According to r2SCAN+D3(BJ), Au substituting for Ag in φ-AgIn2 [I4/mcm] (1 in 8) has a substitution energy E_sub of -0.50 eV.
At the DFT-r2SCAN level, MgCuS2 [P3m1] shows a volume per atom of 20.0 Å³/atom.
At the r2SCAN+D3(BJ) level, PtPd2Cu [Cmcm] shows an electronic density of states near the Fermi level (within about 0.2 eV) of 1.415 states/eV per atom.
At the DFT-PBEsol level, MgZnSe2 [I-42d] shows a lowest zone-centre optic mode frequency (negative when imaginary) of 67.60 cm^-1.
At the DD-r2SCANH level, the neutral V_Si defect in CASN (CaAlSiN3) [P2_1] (36-atom simulation cell) (remark: doubtful) shows a theoretical largest spacing between adjacent energy levels near the Fermi level of 2.368 eV. In the lab, undoped CaAlSiN3 (orthorhombic, Cmc21) shows a band gap of 4.91 eV.
According to BEEF-vdW, indium monosulfide (InS) [C2/m] has a compression modulus of 20 GPa.
At the DD-r2SCANH level, Y substituting for Sn in ilmenite CdSnO3 [R-3] (1 in 8) shows a theoretical energy gap between occupied and unoccupied states of 0.000 eV, a total magnetization of the cell of 1 μB and a maximum atom-resolved spin moment of 0.152 μB.
According to TM, Cs2NbBr2I4 [C2/m] (remark: doubtful: it includes the strain energy of another functional's geometry) has a heat of formation of -1.32 eV per atom.
According to r2SCAN+SOC, the neutral V_Zn defect in La2Rh3ZnSi4 [P-4m2] (40-atom simulation cell) has an electronic density of states near the Fermi level (within about 0.4 eV) of 0.597 states/eV per atom.
At the DFT (LDA) level, the (010) face of IrNi5Zn6 [Cmmm] (film thickness 6.1 Å) shows an electronic density of states near the Fermi level (within about 0.2 eV) of 0.530 states/eV per atom.
According to DFT-HSE06, a neutral Te-on-P antisite in La6GeP2Te3 [P-1] (36-atom cell) (remark: doubtful: the average over energy may be far from the value at the Fermi level itself, and can even change the other way) has an electronic density of states near the Fermi level (within about 0.4 eV) of 0.322 states/eV per atom.
According to DFT-HSE06, the (100) surface of Ag8Sb [I4/mmm] (17.4 Å film) has a theoretical energy band gap of 0.00 eV.